{"formula": "Pt4Ag6LiAu", "sg": "I4/mmm", "xc": "GGA-PBEsol", "remark": "without LO-TO splitting", "maximum zone-center phonon frequency (no LO-TO splitting) [1/cm]": 321}
{"formula": "SiGe9", "sg": "I-4m2", "xc": "r²SCAN", "remark": "without LO-TO splitting", "maximum zone-center phonon frequency (no LO-TO splitting) [1/cm]": 398}